{"formula": "(100)-oriented orthorhombic perovskite InBiO₃ surface", "sg": "Pna2₁", "case": "6.0 Å film", "xc": "HSEsol", "conduction band minimum below the vacuum level [eV]": 3.2}
{"formula": "(110)-oriented Cd₂SPo surface", "sg": "I4̄2d", "case": "8.9 Å film", "xc": "HSEsol", "conduction band minimum below the vacuum level [eV]": 4.0}
{"formula": "(100)-oriented distorted perovskite HfCaS₃ surface", "case": "10.4 Å film", "xc": "DFT-r2SCAN", "conduction band minimum below the vacuum level [eV]": 4.2}
{"formula": "BaCaAsF", "case": "(101) film, about 8 Å thick (on the ordered crystal's own axes)", "xc": "DFT (LDA)", "conduction band minimum below the vacuum level [eV]": 2.3}
{"formula": "CoBr₂", "sg": "P3̄m1", "case": "freestanding sheet, 4 layers", "xc": "HSE12", "conduction band minimum below the vacuum level [eV]": 3.5}
{"formula": "(112̄0)-oriented Al₂InNAs₂ surface", "sg": "P3m1", "case": "7.7 Å film", "xc": "r2SCAN+rVV10", "conduction band minimum below the vacuum level [eV]": 4.3}
{"formula": "(112̄0)-oriented LuFrS₂ surface", "sg": "P6₃/mmc", "case": "9.9 Å film", "xc": "DFT-r2SCAN", "conduction band minimum below the vacuum level [eV]": 1.5}
{"formula": "Pt₃SeS₅", "case": "freestanding sheet", "xc": "HISS", "remark": "doubtful", "conduction band minimum below the vacuum level [eV]": 4.1}